Computed values

Formula; Space group; System; Theory; Remark; Result
MoN4Na2Si; I-4, no. 82; +4.5% (001) biaxial strain; PET-OMAD-S+D3(BJ) (machine-learned potential); -; "strain energy Es 18.83 meV per atom; mean in-plane stress (negative in compression) 4.897 GPa"
Pt2S6SeTa2Te; Cm, no. 8; -; GGA-PBEsol; -; formation energy per atom -0.62 eV atom⁻¹
Ca2Cl6Pb; P-31m, no. 162; 33% unlike-species pairs, P-31m ordering; r²SCAN+D3(BJ); -; cell volume per atom 28.7 Å³ per atom
ErZrCo2; Fm-3m; -1.5% biaxial strain in the (110) plane; HSE; -; cell volume per atom 17.7 Å³ per atom
MgS6Zn5; C222, no. 21; -; mTASK; -; me* 0.26 mₑ
NbWS4; P2/m; -; r²SCAN+D3(BJ); doubtful: the result may have an error that comes from the set-up or the analysis; "reflectivity at 589 nm 27.05 %; refractive index n (λ = 589 nm) 1.386; extinction coefficient κ (λ = 589 nm) 1.381"
MoRuIrO6; P3m1; -; GGA-PBEsol; -; "length of lattice vector a 3.463 Å; lattice parameter c 8.268 Å; crystallographic density Dx 9.383 g/cm^3; average nearest-neighbor distance ⟨dNN⟩ 2.067 Å; shortest Mo–X distance (X in the first shell) 2.089 Å; distance from Mo to its farthest first-shell neighbor 2.136 Å"
Ga4IrRh; P4/mmm, no. 123; -; DFT-LDA; doubtful: it includes the strain energy of another functional's geometry; formation energy per atom -0.35 eV atom⁻¹